[MACE-MPA-0 (machine-learned potential)] ScHfNO2 (No. 24) (remark: without LO-TO splitting): maximum zone-center phonon frequency (no LO-TO splitting) = 814 cm-1
[DFT-LDA] PbSi7C8 (No. 216): electron effective mass m* = 0.51 m_0
[LDA (VWN)] Au4Ag2ZnCd (No. 139), +3% uniaxial strain along [110]: density of states N(E) averaged over approximately EF ± 0.2 eV = 0.298 states/eV per atom
[DFT (r2SCAN)] KYS2 (No. 194), on the lattice of RbYS2: average nearest-neighbor distance ⟨dNN⟩ = 2.916 angstrom, average nearest-neighbor distance at the 6-coordinate K site = 3.301 angstrom
[r²SCAN+D4] Cs2Be2Br3Cl3 (P1) (remark: doubtful): reciprocal of the direction-averaged inverse hole effective mass = 4.622 m_0
[BEEF-vdW] ScAsTe (No. 129): softest optical mode frequency at q = 0 (negative if unstable) = 69.95 cm-1
[PET-OMAD-S (machine-learned potential)] TaNbRu2 (No. 74): ΔEf = -0.25 eV/atom
[DFT (PBEsol)] Cd3AsBr3 (No. 6) (remark: doubtful): ⟨ε∞⟩ = 5.423, zero-frequency electronic refractive index (directional average) = 2.329
[DFT (PBEsol)] K3La2YTe6 (No. 12): ε(0) = 13.2
[N12] InPO4 (No. 82): theoretical lowest direct band-gap energy E_dir = 4.090 eV
[DFT (PBEsol)] TeO2 (No. 5), +3% biaxial strain in the (100) plane (remark: doubtful: it relaxed to a cell whose proportions differ from the given one's by over 8%): strain-induced change in total energy = 5.459 meV per atom, ⟨σ∥⟩ (tension positive) = 1.849 GPa
[SevenNet-l3i5 (machine-learned potential)] CsRb2Na3As2 (R-3m) (remark: doubtful: the cell and its end members may not have kept one structure): Cs3Na3As2–Rb3Na3As2 mixing energy (R-3m endmembers as reference) = -9.710 meV per atom
[MACE-MPA-0 (machine-learned potential)] Ta2Ti2Ru (No. 139) (remark: without LO-TO splitting): maximum zone-center phonon frequency (no LO-TO splitting) = 225 cm-1
[hybrid DFT (HSE06)] RuGa2Al6 (P-62m): B0 = 100 GPa
[DFT-LDA] IrRh2Pt (I-4m2): volume = 13.8 Å³/atom
[hybrid DFT (HSE06)] MgZrAg (P63/mmc): ΔEf = -0.04 eV/atom
[DFT-LDA] BaSrCl4 (R-3m): reciprocal of the direction-averaged inverse hole effective mass = 1.205 m_0
[DFT-LDA] MgZnNa2F6 (No. 225) (remark: doubtful): reciprocal of the direction-averaged inverse hole effective mass = 3.695 m_0
[DFT (PBEsol)] MgIn2TiO6 (No. 146): single-crystal elastic constant C13 = 92.59 GPa, single-crystal elastic constant C33 = 215.7 GPa, single-crystal elastic constant C44 = 64.96 GPa, Voigt-Reuss-Hill Poisson ratio ν_VRH = 0.303, longitudinal sound speed in the polycrystalline material = 6.566 km s⁻¹, polycrystalline transverse sound velocity = 3.488 km s⁻¹
[hybrid DFT (HSE06)] CuInAl3GaSe8 (No. 160): volume = 22.0 Å³/atom
[DFT (PBEsol)] KNaBa2Br6 (R3), +0.75% biaxial strain in the (0001) plane: theoretical bandgap = 4.44 eV
[r²SCAN+D3(BJ)] KRbRuS2Cl4 (No. 119): electron effective mass m* = 1.01 m_0
[HISS] CoSi (No. 71), +3.38% shear strain between [010] and [001]: theoretical bandgap = 0.00 eV
[DFT (r2SCAN)] Ti2NSb (No. 160): phonon contribution to the basal-plane electrical resistivity at 300 K = 20.52 μΩ cm, phonon-limited electrical resistivity ρc at 300 K = 28.07 μΩ cm, EPC constant λ = 0.457, electron mean free path at 300 K = 5.809 nm